Task: estimate the GGA-PBEsol result for NaSr2O6Cl (Fm-3m, No. 225).
Answer: density 4.744 g cm⁻³, mean nearest-neighbour distance 1.941 Å, lattice parameter a 7.728 Å and mean distance between the chlorine site and the 6 closest atoms 1.677 Å

Task: estimate the rev-vdW-DF2 result for TiPtSe4 (P-3m1, No. 164).
Answer: density 7.187 g cm⁻³, mean nearest-neighbour distance 2.549 Å, lattice parameter a 3.659 Å, cell length c 11.14 Å and mean distance between the titanium site and the 6 closest atoms 2.587 Å

Q: What does GGA-PBE give for Ru11Rh (Pmm2)?
A: The density is 12.21 g cm⁻³, the mean nearest-neighbour distance is 2.649 Å, the lattice parameter a is 2.719 Å, the b is 12.89 Å, the cell length c is 4.716 Å and the mean distance between the rhodium site and the 12 closest atoms is 2.699 Å.

Q: What does GGA-PBEsol give for PbGeSeTe (R3m, No. 160)?
A: The density is 7.400 g cm⁻³, the mean nearest-neighbour distance is 2.912 Å, the lattice parameter a is 4.226 Å, the cell length c is 21.17 Å and the mean distance between the lead site and the 3 closest atoms is 2.947 Å.

In the lab, unstrained PdSe2 (distorted pyrite-type orthorhombic, Pbca) shows a density of 6.77 g/cm³.
Q: What does r2SCAN+rVV10 give for PdSe2 (Pa-3) (+3% biaxial strain in the (010) plane)?
A: The density is 7.155 g cm⁻³, the mean nearest-neighbour distance is 2.443 Å, the minimum distance from Se to its nearest neighbors is 2.397 Å, the longest Se bond length in the first coordination shell is 2.682 Å and the out-of-plane strain normal to (010) is -3.495 %.

Task: estimate the GGA-PBEsol result for CdSn2As2 (R-3m, No. 166).
Answer: density 6.908 g cm⁻³, mean nearest-neighbour distance 2.780 Å, lattice parameter a 4.037 Å, cell length c 25.53 Å and mean distance between the cadmium site and the 6 closest atoms 2.874 Å

Q: What does GGA-PBE give for MnAgAl2 (P4/mmm)?
A: The density is 6.062 g cm⁻³, the mean nearest-neighbour distance is 2.636 Å, the lattice parameter a is 2.800 Å, the cell length c is 7.576 Å and the mean distance between the silver site and the 12 closest atoms is 2.872 Å.

Task: estimate the GGA-PBEsol result for MnHg2Ge2 (Fmmm, No. 69) (remark: not the ground state).
Answer: density 10.37 g cm⁻³, mean nearest-neighbour distance 2.478 Å, lattice parameter a 5.784 Å, b 7.367 Å, cell length c 9.044 Å and mean distance between the germanium site and the 2 closest atoms 2.341 Å

Q: What does GGA-PBEsol give for rock salt YSe (Fm-3m, No. 225) (ε_biax = -2% in the (001) plane)?
A: The density is 6.296 g cm⁻³, the mean nearest-neighbour distance is 2.785 Å, the minimum distance from Y to its nearest neighbors is 2.785 Å, the longest Y bond length in the first coordination shell is 2.854 Å and the out-of-plane strain normal to (001) is 0.412 %.

Task: estimate the GGA-PBE result for Ta4WZrC6 (P3m1, No. 156).
Answer: density 13.07 g cm⁻³, mean nearest-neighbour distance 2.231 Å, lattice parameter a 3.176 Å, cell length c 15.57 Å and mean distance between the zirconium site and the 6 closest atoms 2.321 Å

As measured, MgSiN2 (Pna21) has a density of 3.12 g/cm³ (X-ray density, X-ray powder diffraction).
Q: What does PBE+D3(BJ) give for MgSiN2 (P-6m2, No. 187)?
A: The density is 2.590 g cm⁻³, the mean nearest-neighbour distance is 1.859 Å, the lattice parameter a is 3.221 Å, the cell length c is 5.738 Å and the mean distance between the magnesium site and the 3 closest atoms is 1.859 Å.

Experimentally, PdHg (P213) has a = 5.22 Å (FeSi type (B20)). Experimentally, PdHg (potarite, P4/mmm) has a density of 14.88 g/cm³.
Q: What does GGA-PBE give for PdHg (P2_13, No. 198)?
A: The density is 13.57 g cm⁻³, the mean nearest-neighbour distance is 2.826 Å, the lattice parameter a is 5.316 Å and the mean distance between the palladium site and the 7 closest atoms is 2.846 Å.

Q: What does GGA-PBEsol give for RhPtAl2 (P4/mmm, No. 123)?
A: The density is 10.63 g cm⁻³, the mean nearest-neighbour distance is 2.607 Å, the lattice parameter a is 3.091 Å, the cell length c is 5.752 Å and the mean distance between the platinum site and the 8 closest atoms is 2.636 Å.

Task: estimate the GGA-PBEsol result for Pb2TiHfO6 (Amm2, No. 38) (remark: doubtful).
Answer: density 9.169 g cm⁻³, cell length c 8.276 Å and mean distance between the hafnium site and the 6 closest atoms 2.079 Å

Q: What does GGA-PBEsol give for Ga6P4SbAs (Pm)?
A: The density is 4.699 g cm⁻³, the mean nearest-neighbour distance is 2.380 Å, the lattice parameter a is 6.838 Å, the b is 3.951 Å, the cell length c is 9.665 Å and the ∠(a, c) of the conventional cell is 90.07 degrees.

Experiment gives CrO2 (P42/mnm) a density of 4.9 g/cm³.
Q: What does GGA-PBE give for CrO2 (P42nm) (remark: not the ground state)?
A: The density is 4.855 g cm⁻³, the mean nearest-neighbour distance is 1.884 Å, the lattice parameter a is 4.466 Å, the cell length c is 2.880 Å and the mean distance between the chromium site and the 6 closest atoms is 1.910 Å.

Task: estimate the rev-vdW-DF2 result for Hg2Si2S3Te3 (C2/m, No. 12).
Answer: density 6.190 g cm⁻³, mean nearest-neighbour distance 2.481 Å, lattice parameter a 18.10 Å, b 3.765 Å, cell length c 8.037 Å and ∠(a, c) of the conventional cell 113.5 degrees

Q: What does PBE+D3(BJ) give for NbReSe4 (P-6m2)?
A: The density is 8.201 g cm⁻³, the mean nearest-neighbour distance is 2.550 Å, the lattice parameter a is 3.374 Å, the cell length c is 12.22 Å and the mean distance between the niobium site and the 6 closest atoms is 2.580 Å.

Q: What does GGA-PBEsol give for Ti2SnO6 (C222)?
A: The density is 2.748 g cm⁻³, the mean nearest-neighbour distance is 1.816 Å, the lattice parameter a is 5.736 Å, the b is 10.24 Å, the cell length c is 6.388 Å and the mean distance between the titanium site and the 4 closest atoms is 1.802 Å.

Q: What does r²SCAN give for TiWO4 (I-4m2, No. 119)?
A: The density is 7.491 g cm⁻³, the mean nearest-neighbour distance is 1.952 Å, the lattice parameter a is 3.901 Å, the cell length c is 8.613 Å and the mean distance between the titanium site and the 6 closest atoms is 2.002 Å.

Q: What does GGA-PBEsol give for ScZnAlO4 (R3m, No. 160)?
A: The density is 4.233 g cm⁻³, the mean nearest-neighbour distance is 1.968 Å, the lattice parameter a is 3.245 Å, the cell length c is 25.98 Å and the mean distance between the aluminum site and the 6 closest atoms is 2.069 Å.

Experiment gives Be12Mn (I4/mmm) a density of 2.403 g/cm³ (X-ray density) and a = 7.276, c = 4.256 Å (ThMn12 type).
Task: estimate the GGA-PBEsol result for Be12Mn (I4/mmm, No. 139).
Answer: density 2.568 g cm⁻³, mean nearest-neighbour distance 2.135 Å, lattice parameter a 7.165 Å, cell length c 4.109 Å and mean distance between the manganese site and the 20 closest atoms 2.607 Å

Task: estimate the r²SCAN result for AlGa2As3 (P3m1).
Answer: density 4.749 g cm⁻³, mean nearest-neighbour distance 2.454 Å, lattice parameter a 4.010 Å, cell length c 9.821 Å and mean distance between the aluminum site and the 4 closest atoms 2.454 Å

Task: estimate the r²SCAN result for cubic PbHfO3 (Pm-3m) (remark: doubtful).
Answer: density 10.31 g cm⁻³, mean nearest-neighbour distance 2.230 Å and mean distance between the hafnium site and the 6 closest atoms 2.059 Å